Computed values

- ordered Sn0.5Si0.5O2 in P2_1: rigid-ion Morse (force field) (remark: doubtful: it relaxed to a cell whose proportions differ from the given one's by over 8%; without LO-TO splitting) highest Γ-point phonon frequency 1019 cm^-1